1. rhombohedral Pt4B3 in R3m: r2SCAN bulk modulus B0 215 GPa
2. Gd2NbPt5Se in P4/nmm: r2SCAN shear elastic modulus 68 GPa, Young's modulus (Y) 176 GPa